Calculations on Zn-vacancy-assisted migration of Zn-site Be in wurtzite zinc oxide [P63mc] (path: the lowest for long-range travel, charge -2) with PBEsol (remark: a rival form or path lies close; not checked against measurements) yield a volume of migration, defined as +∂E_m/∂p of 7.0 Å^3, a strain derivative of the migration barrier for biaxial strain in the (001) plane (tensile positive) of -85 meV/%, a minimum strain derivative of the migration barrier over orientations, uniaxial stress along [100] (tensile strain positive) of -39 meV/% and a (∂E_m/∂ε)_max over orientations, uniaxial stress along [100], tension positive of -14 meV/%.